We ran r2SCAN with HSE06 band edges on tantalum on the niobium site (TaNb) in orthorhombic Nb2O2(SO4)3 [Pna21, no. 33] (4a position (0.06, 0.12, 0), optimal growth conditions for forming this defect) and found that its energy of defect formation with the Fermi level at the gap centre is -0.04 eV.
We ran r2SCAN with HSE06 band edges on chlorine on the oxygen site (ClO) in c-indium oxide (at the allowed chemical potentials that minimize its formation energy) (remark: further charges may be stable) and found that its energy of defect formation with the Fermi level at the gap centre is 0.18 eV.
When terbium on the tungsten site (TbW) in hexagonal Tb3WO6(BO3) [P63, no. 173] (at the allowed chemical potentials that minimize its formation energy) is calculated with r2SCAN with HSE06 band edges, the energy of defect formation with the Fermi level at the gap centre is 3.75 eV.
We ran r2SCAN with HSE06 band edges on chromium on the zinc site (CrZn) in wurtzite zinc oxide (at the allowed chemical potentials that minimize its formation energy) (remark: further charges may be stable) and found that its energy of defect formation with the Fermi level at the gap centre is 0.02 eV.
When As on Ge's site in Pb3GeO5 [P21] (in the growth that favours it most) is calculated with r2SCAN with HSE06 band edges, the energy of defect formation with the Fermi level at the gap centre is -0.17 eV.
When vanadium on the tantalum site in monoclinic Ta2O3(TeO3)2 [P21/c, no. 14] (lattice site 4e (0.37, 0.0, 0.6), growth environment where the defect forms most readily) is calculated with r2SCAN with HSE06 band edges, the energy of defect formation with the Fermi level at the gap centre is 0.67 eV.
When interstitial B in B2CS [I-42d] (in the growth that favours it most) is calculated with r2SCAN with HSE06 band edges (remark: further charges may be stable), the energy of defect formation with the Fermi level at the gap centre is 5.24 eV.
We ran r2SCAN with HSE06 band edges on potassium on the barium site (KBa) in monoclinic BaHf2O5 [C2/m, no. 12] (2a position (0, 0, 0), optimal growth conditions for forming this defect) (remark: further charges may be stable) and found that its energy of defect formation with the Fermi level at the gap centre is -0.78 eV.